Computed values

When Ag3TaSe4 (#215) is calculated with r2SCAN, the V/N is 30.2 Å³/atom.